CrPt2Cu (P4/mmm) was studied in r2SCAN, where its shear modulus μ equals 90.5 GPa, its modulus of elasticity equals 237 GPa, its Poisson's ratio σ equals 0.31, its density equals 15 g/cm^3, its modulus of hydrostatic compression equals 207 GPa and its Ranganathan–Ostoja-Starzewski anisotropy index equals 0.58.
Within r2SCAN+rVV10, C22H24N2O6 (P-1, triclinic) is found to have a shear modulus μ of 6.7 GPa, a modulus of elasticity of 17.6 GPa, a Poisson's ratio σ of 0.31, a density of 1.56 g/cm^3, a modulus of hydrostatic compression of 14.6 GPa and a Ranganathan–Ostoja-Starzewski anisotropy index of 5.6.
Ca3MgMnO6 (R-3c) was studied in r2SCAN+U, where its shear modulus μ equals 83.3 GPa, its modulus of elasticity equals 207 GPa, its Poisson's ratio σ equals 0.24, its density equals 3.88 g/cm^3, its modulus of hydrostatic compression equals 133 GPa and its Ranganathan–Ostoja-Starzewski anisotropy index equals 0.27.
CdLi2Sn (Fm-3m, cubic) was studied in r2SCAN, where its shear modulus μ equals 17.1 GPa, its modulus of elasticity equals 44.9 GPa, its Poisson's ratio σ equals 0.31, its density equals 5.47 g/cm^3, its modulus of hydrostatic compression equals 40.0 GPa and its Ranganathan–Ostoja-Starzewski anisotropy index equals 15.
Within r2SCAN, MnNaSb (P4/nmm, tetragonal) is found to have a shear modulus μ of 20.7 GPa, a modulus of elasticity of 51.2 GPa, a Poisson's ratio σ of 0.23, a density of 4.47 g/cm^3, a modulus of hydrostatic compression of 32.1 GPa and a Ranganathan–Ostoja-Starzewski anisotropy index of 0.34. Experimentally, it has a density of 4.39 g/cm³ (Cu2Sb type, measured density).
Within r2SCAN+rVV10, Bi3SbTe6 (R-3m, rhombohedral) is found to have a shear modulus μ of 18.8 GPa, a modulus of elasticity of 46.6 GPa, a Poisson's ratio σ of 0.24, a density of 7.29 g/cm^3, a modulus of hydrostatic compression of 27.7 GPa and a Ranganathan–Ostoja-Starzewski anisotropy index of 1.7.
Within r2SCAN+rVV10, Mn2NiSe3 (P21/m, monoclinic) is found to have a shear modulus μ of 25.5 GPa, a modulus of elasticity of 63.3 GPa, a Poisson's ratio σ of 0.24, a density of 5.81 g/cm^3, a modulus of hydrostatic compression of 38.9 GPa and a Ranganathan–Ostoja-Starzewski anisotropy index of 0.65.
NbAuZnGa (Pmmm) was studied in r2SCAN, where its shear modulus μ equals 65.5 GPa, its modulus of elasticity equals 172 GPa, its Poisson's ratio σ equals 0.31, its density equals 11 g/cm^3, its modulus of hydrostatic compression equals 152 GPa and its Ranganathan–Ostoja-Starzewski anisotropy index equals 0.31.
Within r2SCAN, BaMg3Si2 (C2/m) is found to have a shear modulus μ of 34.7 GPa, a modulus of elasticity of 83.5 GPa, a Poisson's ratio σ of 0.20, a density of 3.06 g/cm^3, a modulus of hydrostatic compression of 46.8 GPa and a Ranganathan–Ostoja-Starzewski anisotropy index of 0.20.
Within r2SCAN, Ca2ZnAsP (Cmc21) is found to have a shear modulus μ of 36.4 GPa, a modulus of elasticity of 89.9 GPa, a Poisson's ratio σ of 0.23, a density of 3.65 g/cm^3, a modulus of hydrostatic compression of 55.0 GPa and a Ranganathan–Ostoja-Starzewski anisotropy index of 0.34.
Within r2SCAN+U, BaLaBiNiO6 (P1) is found to have a shear modulus μ of 57.2 GPa, a modulus of elasticity of 150 GPa, a Poisson's ratio σ of 0.31, a density of 7.67 g/cm^3, a modulus of hydrostatic compression of 129 GPa and a Ranganathan–Ostoja-Starzewski anisotropy index of 0.15.
FeOTe (Pmma, orthorhombic) was studied in r2SCAN+rVV10, where its shear modulus μ equals 49.5 GPa, its modulus of elasticity equals 128 GPa, its Poisson's ratio σ equals 0.29, its density equals 6.60 g/cm^3, its modulus of hydrostatic compression equals 84.7 GPa and its Ranganathan–Ostoja-Starzewski anisotropy index equals 2.8.
GeMn2NY (Cmcm, orthorhombic) was studied in r2SCAN, where its shear modulus μ equals 65.5 GPa, its modulus of elasticity equals 162 GPa, its Poisson's ratio σ equals 0.24, its density equals 6.31 g/cm^3, its modulus of hydrostatic compression equals 102 GPa and its Ranganathan–Ostoja-Starzewski anisotropy index equals 0.24.
Within r2SCAN+rVV10, C9H10N3O9Sm (P-1, triclinic) is found to have a shear modulus μ of 9.7 GPa, a modulus of elasticity of 25.7 GPa, a Poisson's ratio σ of 0.32, a density of 2.35 g/cm^3, a modulus of hydrostatic compression of 20.3 GPa and a Ranganathan–Ostoja-Starzewski anisotropy index of 3.1.
Within r2SCAN, Cu4K2Se9Y4 (C2/m, monoclinic) is found to have a shear modulus μ of 29.8 GPa, a modulus of elasticity of 74.7 GPa, a Poisson's ratio σ of 0.25, a density of 5.11 g/cm^3, a modulus of hydrostatic compression of 49.8 GPa and a Ranganathan–Ostoja-Starzewski anisotropy index of 0.23.
Within r2SCAN, YRuBN (P4/nmm) is found to have a shear modulus μ of 91.6 GPa, a modulus of elasticity of 240 GPa, a Poisson's ratio σ of 0.31, a density of 7.07 g/cm^3, a modulus of hydrostatic compression of 209 GPa and a Ranganathan–Ostoja-Starzewski anisotropy index of 0.22.
Ge2O6Zr (P-31m, trigonal) was studied in r2SCAN, where its shear modulus μ equals 126 GPa, its modulus of elasticity equals 321 GPa, its Poisson's ratio σ equals 0.27, its density equals 5.87 g/cm^3, its modulus of hydrostatic compression equals 234 GPa and its Ranganathan–Ostoja-Starzewski anisotropy index equals 0.45.
Within r2SCAN, CdGaNd (P-62m, hexagonal) is found to have a shear modulus μ of 45.5 GPa, a modulus of elasticity of 112 GPa, a Poisson's ratio σ of 0.23, a density of 7.65 g/cm^3, a modulus of hydrostatic compression of 68.4 GPa and a Ranganathan–Ostoja-Starzewski anisotropy index of 0.24.
Within r2SCAN, spinel Hf3N4 is found to have a shear modulus μ of 103 GPa, a modulus of elasticity of 269 GPa, a Poisson's ratio σ of 0.31, a density of 10.6 g/cm^3, a modulus of hydrostatic compression of 230 GPa and a Ranganathan–Ostoja-Starzewski anisotropy index of 0.24. Experimentally, Hf3N4 (cubic (c-Hf3N4), I-43d) has a density of 13.06 g/cm³. Experimentally, Hf3N4 (cubic Th3P4 type, I-43d) has a bulk modulus of 250 GPa (approximate, preliminary, pressure derivative fixed at 4).
Ti2Sn (Cmcm) was studied in r2SCAN, where its shear modulus μ equals 49.7 GPa, its modulus of elasticity equals 129 GPa, its Poisson's ratio σ equals 0.29, its density equals 6.38 g/cm^3, its modulus of hydrostatic compression equals 102 GPa and its Ranganathan–Ostoja-Starzewski anisotropy index equals 2.0.
Ag2Ba2Te3 (C2/m, monoclinic) was studied in r2SCAN+rVV10, where its shear modulus μ equals 17.4 GPa, its modulus of elasticity equals 45.3 GPa, its Poisson's ratio σ equals 0.30, its density equals 6.27 g/cm^3, its modulus of hydrostatic compression equals 37.8 GPa and its Ranganathan–Ostoja-Starzewski anisotropy index equals 0.37.
Within r2SCAN, VMoIr6 (P-6m2) is found to have a shear modulus μ of 207 GPa, a modulus of elasticity of 520 GPa, a Poisson's ratio σ of 0.26, a density of 19.2 g/cm^3, a modulus of hydrostatic compression of 358 GPa and a Ranganathan–Ostoja-Starzewski anisotropy index of 0.07.
Within r2SCAN, B5F3O7Sn (Cmc21, orthorhombic) is found to have a shear modulus μ of 26.1 GPa, a modulus of elasticity of 64.5 GPa, a Poisson's ratio σ of 0.24, a density of 3.24 g/cm^3, a modulus of hydrostatic compression of 36.6 GPa and a Ranganathan–Ostoja-Starzewski anisotropy index of 6.6.
AgMg3Zn (Cmcm, orthorhombic) was studied in r2SCAN, where its shear modulus μ equals 24.2 GPa, its modulus of elasticity equals 63.3 GPa, its Poisson's ratio σ equals 0.31, its density equals 4.38 g/cm^3, its modulus of hydrostatic compression equals 54.7 GPa and its Ranganathan–Ostoja-Starzewski anisotropy index equals 5.9.
Within r2SCAN, Ni3AuC (Pm-3m) is found to have a shear modulus μ of 71.8 GPa, a modulus of elasticity of 194 GPa, a Poisson's ratio σ of 0.35, a density of 11.6 g/cm^3, a modulus of hydrostatic compression of 222 GPa and a Ranganathan–Ostoja-Starzewski anisotropy index of 0.29.
Within r2SCAN+U, Ba3Bi2FeO9 (P-3m1, trigonal) is found to have a shear modulus μ of 75.5 GPa, a modulus of elasticity of 191 GPa, a Poisson's ratio σ of 0.26, a density of 7.64 g/cm^3, a modulus of hydrostatic compression of 133 GPa and a Ranganathan–Ostoja-Starzewski anisotropy index of 0.00.
Within r2SCAN, Y3Zn9Al2 (Immm) is found to have a shear modulus μ of 53.0 GPa, a modulus of elasticity of 132 GPa, a Poisson's ratio σ of 0.24, a density of 6.09 g/cm^3, a modulus of hydrostatic compression of 83.9 GPa and a Ranganathan–Ostoja-Starzewski anisotropy index of 0.98.
Within r2SCAN, ordered Ta0.5Nb0.5VNi (Amm2, orthorhombic) is found to have a shear modulus μ of 88.8 GPa, a modulus of elasticity of 234 GPa, a Poisson's ratio σ of 0.32, a density of 9.90 g/cm^3, a modulus of hydrostatic compression of 216 GPa and a Ranganathan–Ostoja-Starzewski anisotropy index of 0.06.
PdRh9Ti2 (P4/mmm, tetragonal) was studied in r2SCAN, where its shear modulus μ equals 130 GPa, its modulus of elasticity equals 333 GPa, its Poisson's ratio σ equals 0.28, its density equals 11.2 g/cm^3, its modulus of hydrostatic compression equals 252 GPa and its Ranganathan–Ostoja-Starzewski anisotropy index equals 0.55.
Within r2SCAN, AgMgF6 (P-31c) is found to have a shear modulus μ of 27.1 GPa, a modulus of elasticity of 67.9 GPa, a Poisson's ratio σ of 0.25, a density of 4.20 g/cm^3, a modulus of hydrostatic compression of 44.3 GPa and a Ranganathan–Ostoja-Starzewski anisotropy index of 0.73.
SeSn3Te2 (P-3m1, trigonal) was studied in r2SCAN+rVV10, where its shear modulus μ equals 32.2 GPa, its modulus of elasticity equals 79.4 GPa, its Poisson's ratio σ equals 0.23, its density equals 6.39 g/cm^3, its modulus of hydrostatic compression equals 49.7 GPa and its Ranganathan–Ostoja-Starzewski anisotropy index equals 2.2.
LaAg4Ga2 (Cmmm) was studied in r2SCAN, where its shear modulus μ equals 30.9 GPa, its modulus of elasticity equals 82.7 GPa, its Poisson's ratio σ equals 0.34, its density equals 8.40 g/cm^3, its modulus of hydrostatic compression equals 85.5 GPa and its Ranganathan–Ostoja-Starzewski anisotropy index equals 0.98.